bare (0001)-oriented ruthenium surface, Cl atom (in Cl3W; bonded to W, and to Ru of the surface) of the adsorbed product of the step WCl4* → WCl3* + Cl* (earlier: WCl5 dissociates at its bond to Cl), coverage 0.99 per nm²
functional: PBEsol ΔSCF on r2SCAN+rVV10 geometries
remark: its lab check passed, but had no case like this; the product may have lower forms
core-level Cl 2p3/2 binding energy (from the Fermi level, calibrated to one measured line): 199.02 eV

α-cristobalite SiO₂(101) with 4.9 Q³ silanols/nm², Cl atom (in Cl2HHf; bonded to Hf; one of 2 alike) of the adsorbed product of the step O-HfCl3* + H2 → O-HfHCl2* + HCl (earlier: HfCl4 binds at O-H and loses Cl as HCl), coverage 0.61 per nm²
functional: r2SCAN ΔSCF on r2SCAN+rVV10 geometries
remark: its lab check passed, but had no case like this; the product may have lower forms
core-level Cl 2p3/2 binding energy (from the vacuum level of the adsorbate-free surface, calibrated to one measured line): 204.61 eV